MgO [Fm-3m], Ga on Mg's site next to Na on Mg's site, charge -1, spin 1/2, about C2v symmetry, nucleus: Mg with 6 O at 2.07 to 2.14 Å, 4.15 Å from the atom with the most spin, mean of 2 alike
functional: r²SCAN on HSE06 geometries
remark: this charge is never the stable one; the isotropic part lacks core polarization
isotropic hyperfine constant a(²⁵Mg): -6.93 MHz
b(²⁵Mg) = (A∥ − a)/2: -0.32 MHz